Simulation summary

HSE06 predicts that ZnPd3Mg2 (P4/mmm, no. 123) has a bulk elastic modulus of 111 GPa.